DFT results

Crystal, Symmetry, System, Method, Remark, Result
calcium lanthanum telluride (CaLa3Te4), P6_3/mmc, "neutral La-on-Ca antisite (La_{Ca}), 64-atom supercell, referenced to the pure elements", GGA-PBEsol, -, E_f 0.02 eV
francium nickel chloride (Fr2NiCl6), Fm-3m, "(110) surface, 14.5 Å thick film", HSE, -, mean nearest-neighbour distance 2.541 Å; film thickness (nucleus to nucleus) 14.13 Å; shortest interatomic contact 2.207 Å
InGa3PSb3, P1, "(010) surface, 10.7 Å film", r²SCAN, -, mean nearest-neighbour distance 2.526 Å; film thickness (nucleus to nucleus) 9.580 Å; shortest interatomic contact 2.335 Å
Li4Sr3Si2N6, C2/m, "C substituting for N (7-fold site), 1 in 18", DD-r²SCANH, doubtful, calculated max. energy gap near EF 2.373 eV
Fe4CoGa, Cm, -, r²SCAN, -, formation enthalpy -0.14 eV per atom
RuBaTeO6, P312, -, HSE, -, calculated VBM–CBM gap 2.09 eV
Ba2Au4In3Sb, P-4m2, "neutral Ba vacancy, 30-atom cell", r²SCAN, -, density of electronic states g(E) within roughly 0.4 eV on either side of the Fermi level 0.464 states/eV per atom
intermetallic MnAu2Ag, I-4m2, -, HSE, doubtful: it includes the strain energy of another functional's geometry, formation enthalpy -0.23 eV per atom